{"formula": "amorphous SiO2 with 4.1 OH per nm²", "case": "C atom (in C10H31N5Ta; bonded to 3 H and N; one of 10 alike) of reacted Ta(NMe2)5 (turned into C10H31N5Ta (with H from the slab, on O)), coverage 0.69 per nm²", "xc": "r²SCAN ΔSCF on r²SCAN+rVV10 geometries", "remark": "its lab check passed, but had no case like this; one small patch, and a learned potential made the glass; the surface is metastable, as it has a lower form; other products may be lower", "core-level C 1s binding energy (from the vacuum level of the adsorbate-free surface, calibrated to one measured line) [eV]": 290.65}